Formula & Method & Remark & Result \\
\hline
single Cr atom adsorbed at an A-type, square-microfaceted step of Pt(111) & r²SCAN+rVV10 & this method missed its lab check on barriers; the slab's magnetism may be an artefact & hopping activation energy on the upper side of the step, on the terrace 0.146 eV; Ed for hopping along the lower side of the step edge 0.579 eV; Ea for step descent by hopping (initial state at the upper step edge) 0.435 eV; Ehrlich-Schwoebel (ES) barrier, hopping mechanism, as descent saddle minus terrace saddle 0.341 eV; step-descent barrier by exchange, from the upper step edge 0.364 eV; saddle-point energy for step descent by exchange relative to the terrace-diffusion saddle point 0.270 eV \\
single Nb atom adsorbed at an A-type, square-microfaceted step of Re(0001) & r²SCAN+rVV10 & this method missed its lab check on barriers & hopping activation energy on the upper side of the step, on the terrace 0.330 eV; Ed for hopping along the lower side of the step edge 0.469 eV; Ea for step descent by hopping (initial state at the upper step edge) 0.864 eV; Ehrlich-Schwoebel (ES) barrier, hopping mechanism, as descent saddle minus terrace saddle 0.844 eV; step-descent barrier by exchange, from the upper step edge 0.605 eV; saddle-point energy for step descent by exchange relative to the terrace-diffusion saddle point 0.585 eV \\
a single Fe adatom at an A step (with a square microfacet) of Ag(111) & DFT-PBEsol & the same calculation in r2SCAN+rVV10 missed its lab check on barriers & hopping activation energy on the upper side of the step, on the terrace 0.085 eV; Ed for hopping along the lower side of the step edge 0.418 eV; Ea for step descent by hopping (initial state at the upper step edge) 0.629 eV; Ehrlich-Schwoebel (ES) barrier, hopping mechanism, as descent saddle minus terrace saddle 0.569 eV; step-descent barrier by exchange, from the upper step edge 0.210 eV; saddle-point energy for step descent by exchange relative to the terrace-diffusion saddle point 0.151 eV \\
a single Al adatom at an A step (with a square microfacet), with Ti in every second site of its edge, of Al(111) & RPBE & the same calculation in r2SCAN+rVV10 missed its lab check on barriers; probably depends on the cell's size; the slab's magnetism may be an artefact; the added element's arrangement is assumed & hopping activation energy on the upper side of the step, on the terrace 0.296 eV; Ea for step descent by hopping (initial state at the upper step edge) 0.468 eV \\
single Al adatom at a close-packed step on the W(110) surface & RPBE & the same calculation in r2SCAN+rVV10 missed its lab check on barriers & hopping activation energy on the upper side of the step, on the terrace 0.544 eV; Ed for hopping along the lower side of the step edge 0.486 eV; Ea for step descent by hopping (initial state at the upper step edge) 0.840 eV; Ehrlich-Schwoebel (ES) barrier, hopping mechanism, as descent saddle minus terrace saddle 0.438 eV \\
a single Bi adatom at a close-packed step of fcc Co(100) & r²SCAN+rVV10 & this method missed its lab check on barriers & hopping activation energy on the upper side of the step, on the terrace 0.519 eV; Ed for hopping along the lower side of the step edge 0.212 eV; Ea for step descent by hopping (initial state at the upper step edge) 0.692 eV; Ehrlich-Schwoebel (ES) barrier, hopping mechanism, as descent saddle minus terrace saddle 0.217 eV; step-descent barrier by exchange, from the upper step edge 0.793 eV; saddle-point energy for step descent by exchange relative to the terrace-diffusion saddle point 0.318 eV \\
isolated Ir(ads) at step B (triangular microfacet) of Pd(111) & r²SCAN+rVV10 & this method missed its lab check on barriers; the adatom is metastable, as it's lower once it enters or rearranges the surface; the slab's magnetism may be an artefact & hopping activation energy on the upper side of the step, on the terrace 0.089 eV; Ed for hopping along the lower side of the step edge 0.642 eV; Ea for step descent by hopping (initial state at the upper step edge) 0.595 eV; Ehrlich-Schwoebel (ES) barrier, hopping mechanism, as descent saddle minus terrace saddle 0.590 eV; step-descent barrier by exchange, from the upper step edge 0.017 eV; saddle-point energy for step descent by exchange relative to the terrace-diffusion saddle point 0.011 eV \\
isolated Cu(ads) at step B (triangular microfacet) of Mg(0001) & r²SCAN+rVV10 & this method missed its lab check on barriers; the adatom is metastable, as it's lower once it enters or rearranges the surface & hopping activation energy on the upper side of the step, on the terrace 0.028 eV; Ed for hopping along the lower side of the step edge 0.255 eV; Ea for step descent by hopping (initial state at the upper step edge) 0.403 eV; Ehrlich-Schwoebel (ES) barrier, hopping mechanism, as descent saddle minus terrace saddle 0.269 eV; step-descent barrier by exchange, from the upper step edge 0.003 eV; saddle-point energy for step descent by exchange relative to the terrace-diffusion saddle point -0.131 eV \\